Simulation summary

r2SCAN meta-GGA gives an In atom (with a share of the trapped electrons; neighbours O at 2.06, 2.08 and 2.15 Å; nearest metal In at 2.77 Å; 2.06 Å from the defect) at an O vacancy holding one H (charge -1; as H on metal; the missing O was bonded to 2 In and 1 Zn; nearest metals In at 2.1 Å, In at 2.1 Å, Zn at 2.2 Å, Zn at 2.7 Å and Zn at 3.6 Å) in low-density a-InGaZnO$_{4}$ model with ρ = 4.75 g·cm⁻³ (remark: a learned potential made the glass; metals trap two of the electrons, and in HSE06 such forms are almost never as stable as charge +1) a Δn$_{s}$ in the atomic sphere relative to the same atom without the defect of 0.07.